DFT results

WC (tungsten carbide) (P-6m2, No. 187) (WC-type phase, hydrostatic tensile preload held at 2 GPa, fully relaxed shear on the (0001) plane in the [1-100] direction, stress and strain zeroed after preloading) was studied in r²SCAN, where its ΔV/V0 at shear strain γ = 15.5% equals 1.8 %, its ΔV/V0 at shear strain γ = 17.5% equals 2.3 % and its ΔV/V0 at shear strain γ = 21% equals 3.4 %. PtAl2 intermetallic (Fm-3m, No. 225) (fluorite phase, (110)[1-10] shear deformation with the remaining strain components free to relax) was studied in r²SCAN (remark: past the peak, where the crystal may have given way; past the first instability in r2SCAN), where its ΔV/V0 at shear strain γ = 43.8% equals -10.1 %. MoS2 (P63/mmc) (2H polytype, in shear on (0001) along [2-1-10], other stresses relaxed) was studied in r2SCAN+rVV10, where its ΔV/V0 at shear strain γ = 1.4% equals 0.0 %, its ΔV/V0 at shear strain γ = 3.5% equals 0.3 %, its ΔV/V0 at shear strain γ = 5.2% equals 0.5 %, its ΔV/V0 at shear strain γ = 6.1% equals 0.7 %, its ΔV/V0 at shear strain γ = 7% equals 1.0 % and its ΔV/V0 at shear strain γ = 7.9% equals 1.1 %.